Simulation summary

[r2SCAN+rVV10] substitutional Al on an Ni site at the coincidence interface between Pnma NiSi(010) and bilayer graphene, solute on the most open Ni site, interfacial coverage 1 atom / 1.13 nm², surface cells matched 4:21, rotation 12.6°, graphene strained 2.4% and 1% (remark: not checked against measurements; an idealized interface, with no sites tried inside the graphene): segregation energy from substitutional solution in the NiSi bulk (negative when the solute is bound) = -1.83 eV